Calculated properties

crystal & symmetry & functional & theoretical band-gap energy [eV] \\
\hline
CsCuO2 & Cmcm & PBE+D3 & 1.07 \\